| Formula | Space group | Case | Functional | Result |
|---|---|---|---|---|
| YSc2InN4 | Pmm2 | (001)-plane biaxial strain: +1.6% | SevenNet-0 (machine-learned potential) | total energy per atom referenced to zero strain 6.922 meV atom⁻¹; mean in-plane normal stress in the tension-positive convention 5.402 GPa |
| AgCuPt | P3m1 | - | GGA-PBEsol | ΔEf -0.04 eV/atom |